Calculated properties

Q: What does r²SCAN give for dissolved Mn in TiSi2 (Cmcm) (rich limits set by the pure elements or spontaneous vacancies, ignoring other compounds) (remark: this method missed its lab check; this route is in doubt)?
A: The Ti-rich equilibrium activation enthalpy of diffusion via V_Ti, with its most stable site as the zero of energy is 9.56 eV and the Q (V_Ti mechanism, equilibrium, Si-rich, from the most stable site) is 6.04 eV.

Task: estimate the PBEsol on r2SCAN geometries result for dissolved In in hexagonal titanium diboride (#191) (chemical potentials bounded by the elemental phases or spontaneous vacancy formation, competing compounds not considered) (remark: the same calculation in r2SCAN missed its lab check; may not be converged with the cell's size; this route is in doubt).
Answer: Ti-rich equilibrium activation enthalpy of diffusion via V_Ti, with its most stable site as the zero of energy 11.21 eV and Q (V_Ti mechanism, equilibrium, B-rich, from the most stable site) 7.77 eV

Task: estimate the PBEsol on r2SCAN geometries result for dissolved Au in orthorhombic titanium monosilicide (#62) (chemical potentials bounded by the elemental phases or spontaneous vacancy formation, competing compounds not considered) (remark: the same calculation in r2SCAN missed its lab check).
Answer: Ti-rich equilibrium activation enthalpy of diffusion via V_Ti, with its most stable site as the zero of energy 9.56 eV, Q (V_Si mechanism, equilibrium, Ti-rich, from the most stable site) 4.24 eV, Q (V_Ti mechanism, equilibrium, Si-rich, from the most stable site) 4.55 eV and Si-rich equilibrium activation enthalpy of diffusion via V_Si, with its most stable site as the zero of energy 6.06 eV

Task: estimate the r²SCAN result for dissolved Au in cubic RuTi (#221) (chemical potentials bounded by the elemental phases or spontaneous vacancy formation, competing compounds not considered) (remark: this method missed its lab check; may not be converged with the cell's size; this route is in doubt).
Answer: Q (V_Ti mechanism, equilibrium, Ru-rich, from the most stable site) 4.97 eV and Ti-rich equilibrium activation enthalpy of diffusion via V_Ti, with its most stable site as the zero of energy 9.06 eV